Calculated properties

We ran rSCAN on the (100) surface of marcasite FeS2 (Pnnm) (8.8 Å film) (remark: doubtful: it includes the strain energy of another functional's geometry) and found that its surface energy per unit area is 2.05 J/m2.
We ran LDA on stannite Cu2CdGeSe4 (I-42m) and found that its R(589 nm) is 27.12 %, its 589 nm refractive index is 2.927, its extinction coefficient κ (λ = 589 nm) is 0.802, its 193 nm refractive index is 2.031 and its extinction coefficient κ (λ = 193 nm) is 2.074.
We ran HISS on MoAs2 (C2/m) and found that its near-Fermi-level density of states (DOS, window half-width ≈ 0.4 eV) is 0.179 states/eV per atom.
We ran PBEsol on a thin film exposing the (10-10) face of In2 Rh2 Sn1 (slab thickness of about 8 Å, surface indexed in the ordered cell) and found that its workfunction is 4.51 eV.
When a (101) slab of Ru2 Ta3 W1 (P4/mmm) (9.0 Å slab) is calculated with r²SCAN, the workfunction is 4.25 eV.
We ran r²SCAN on a (100) slab of Ba1 In3 Zn1 (I4mm) (4.7 Å slab) and found that its workfunction is 3.62 eV.
When Mo1 Ni4 Ru4 W1 (Amm2) is calculated with rev-vdW-DF2 (remark: doubtful: it includes the strain energy of another functional's geometry), the E_form is 0.14 eV atom⁻¹.
We ran HSE06 on neutral O_i in Cu4 La1 P3 (P4/mmm) (32-atom supercell, elemental reference states) (remark: doubtful: it includes the strain energy of another functional's geometry) and found that its defect formation energy is -1.35 eV.
When the (100) surface of Y2ScGe2 (P4/mbm) (10.9 Å film) is calculated with PBEsol, the workfunction is 3.11 eV.
We ran PBEsol on neutral V_Ti in Al2 Mn1 Ti1 (P4/mmm) (32-site supercell) and found that its near-Fermi-level density of states (DOS, window half-width ≈ 0.4 eV) is 0.768 states/eV per atom, its spin polarization P close to the Fermi level is -15.73 % and its highest spin magnetic moment among all atomic sites is 2.354 μB.
We ran LDA on Ce1 Fe1 Ge2 Mn1 (I-4m2) and found that its near-Fermi-level density of states (DOS, window half-width ≈ 0.4 eV) is 2.135 states/eV per atom, its spin polarization P close to the Fermi level is -29.43 % and its highest spin magnetic moment among all atomic sites is 2.006 μB.
We ran HSE12 on a neutral Ba-on-Ca antisite in Ba5Ca (Amm2) (36-atom cell) and found that its near-Fermi-level density of states (DOS, window half-width ≈ 0.4 eV) is 1.227 states/eV per atom.
When La1 Ni1 Pt1 Sc1 Zn4 (Amm2) is calculated with PET-OMat-S (machine-learned potential), the G_Hill is 25.64 GPa, the Young's modulus (Voigt–Reuss–Hill average) is 69.77 GPa, the Γ-point frequency of the computational cell's topmost phonon branch is 212.6 cm⁻¹, the mixing energy relative to La2PtNiZn4 and Sc2PtNiZn4 in the Amm2 structure is 32.59 meV per atom, the Poisson's ratio (Voigt–Reuss–Hill average) is 0.360 and the longitudinal sound speed in the polycrystalline material is 3.841 km/s.
When a two-dimensional crystal of Br1 Po1 Sb1 (P3m1) (4 layers thick) is calculated with LDA, the cleaving energy is 0.64 J/m2.
When Pb substituting for Ag in Ba2SrAg6 (P6/mmm) (16.7% Pb) is calculated with HSE06, the near-Fermi-level density of states (DOS, window half-width ≈ 0.4 eV) is 0.484 states/eV per atom.
We ran MS1 on Fe3 Ru1 Y2 (P6_3/mmc) and found that its near-Fermi-level density of states (DOS, window half-width ≈ 0.4 eV) is 0.863 states/eV per atom, its spin polarization P close to the Fermi level is -19.17 % and its highest spin magnetic moment among all atomic sites is 2.202 μB.
We ran PBEsol+SOC on VH4O2Cl2 (C2/m) (remark: not the ground state) and found that its net spin moment is 0.33 μB/atom.
When a (10-10) slab of Br6 Cs2 Mn1 Sr1 (P-3m1) (20.0 Å slab) is calculated with PBEsol, the E_vac − E_CBM is 2.91 eV.
When a (001) slab of At1 Tl1 (Fm-3m) (10.5 Å slab) is calculated with LDA, the calculated band gap is 1.90 eV.
We ran LDA on a (311) slab of Cu3Au-type TiPt3 (7.1 Å slab) and found that its near-Fermi-level density of states (DOS, window half-width ≈ 0.2 eV) is 0.703 states/eV per atom.
When a (010) slab of Ag1 F4 Sc1 (P2_1/c) (12.9 Å slab) is calculated with PBEsol, the calculated band gap is 2.29 eV.
We ran HISS on a two-dimensional crystal of Ca2 I6 Mn1 (R-3) (1-layer slab) and found that its net spin moment is 0.56 μB/atom.
We ran r2SCAN+D3(BJ)+SOC on a (11-20) slab of Ba1 Ge1 Pd2 (P6_3/mmc) (10.9 Å slab) and found that its workfunction is 3.16 eV.
When a neutral Ru-on-Ga antisite in Ti5Ru4Ga (P4/mmm) (40-atom cell, from the pure elements) is calculated with PET-OMAD-S (machine-learned potential), the defect formation energy is -0.60 eV.
We ran HSE06 on a (100) slab of Al2 As1 Ga1 Sb2 (I-4m2) (8.5 Å slab) and found that its surface energy per unit area is 0.62 J/m2.
We ran r²SCAN on Br1 Cl11 Cs4 Rh2 Tl2 (P4mm) (distant dopant pair) and found that its binding energy Eb of the defect pair (negative for attraction) is 0.039 eV.
When neutral P_As in ordered InP0.75As0.25 (P3m1) (32-atom supercell, elemental reference states) is calculated with HSE06 (remark: doubtful: it includes the strain energy of another functional's geometry), the defect formation energy is 0.06 eV.
We ran PBEsol on W3CrB4 (Imm2) (remark: without LO-TO splitting) and found that its ω_max(Γ) is 707 cm⁻¹.
When a neutral O vacancy (next to 1 Si) in Cd4GeSiO8 (P2/m) (28-atom cell) is calculated with GW (G₀W₀@r2SCAN), the calculated energy of the lowest unoccupied state relative to the highest occupied state is 0.755 eV.
As measured, bulk Ca1 Cl2 (Pnnm) has a band gap of 10.5 eV (single crystal, XPS and quantum yield). When a (101) slab of Ca1 Cl2 (P4_2/mnm) (3.5 Å slab) is calculated with HSEsol, the calculated smallest direct gap is 5.713 eV.
When a (100) slab of Ca1 N2 Ti1 (Pmmn) (7.2 Å slab) is calculated with LDA (remark: doubtful: it includes the strain energy of another functional's geometry), the surface energy per unit area is 1.41 J/m2.
We ran MACE-MPA-0 (machine-learned potential) on InGaNSb (Pmn21) and found that its lowest zone-center optical phonon frequency (negative if imaginary) is 45.67 cm⁻¹.